We ran r2SCANh on Zn12SnGe5O24 (space group P1) and found that its net magnetic moment is 0.00 μB/atom. When Ac1 O4 V1 (space group I4₁/amd) is calculated with r2SCAN+U, the net magnetic moment is 0.00 μB/atom. When N3 Th4 (space group I4/mmm) is calculated with r2SCAN meta-GGA, the net magnetic moment is 0.00 μB/atom. When As7 Ca8 F8 Mg8 N1 O32 (space group C2) is calculated with r2SCANh, the net magnetic moment is 0.00 μB/atom. We ran r2SCAN+rVV10 on Hg2 S3 Zn1 (space group Cmc2₁) and found that its net magnetic moment is 0.00 μB/atom. We ran r2SCAN meta-GGA on Al5 Cu6 (space group Cmmm) and found that its net magnetic moment is 0.00 μB/atom. We ran HSEsol on Be15 Cu8 Ga8 Sn1 Te32 (space group P4̄) and found that its net magnetic moment is 0.00 μB/atom. When CaY5In3 (space group P63/mcm) is calculated with r2SCAN meta-GGA (remark: the magnetic order is undecided), the net magnetic moment is 0.20 μB/atom. When Zr4CO (space group Pnc2) is calculated with r2SCAN meta-GGA, the net magnetic moment is 0.00 μB/atom. When N2 Nb1 Sc1 (space group R3̄m) is calculated with r2SCAN meta-GGA, the net magnetic moment is 0.00 μB/atom. We ran r2SCAN meta-GGA on La3Si2 (space group P4/mbm) (remark: the magnetic order is undecided) and found that its net magnetic moment is 0.15 μB/atom. When F48 Fe15 Rb16 V1 (space group Fmmm) is calculated with r2SCAN+U, the net magnetic moment is 0.09 μB/atom. When B4 Ca1 (space group Pnma) is calculated with r2SCAN meta-GGA, the net magnetic moment is 0.00 μB/atom. When Cr1 La7 Nb24 O72 (space group P1) is calculated with r2SCAN meta-GGA (remark: the magnetic order is undecided), the net magnetic moment is 0.03 μB/atom. When B1 Re1 Ti1 (space group Cmcm) is calculated with r2SCAN+rVV10, the net magnetic moment is 0.00 μB/atom. When Ag2 Al3 Y1 (space group P6/mmm) is calculated with r2SCAN meta-GGA, the net magnetic moment is 0.00 μB/atom.